Computed values

Crystal, Space group, Functional, Energy of formation [eV per atom]
monoclinic Hf2WAlGa2, C2/m, r2SCAN meta-GGA, -0.39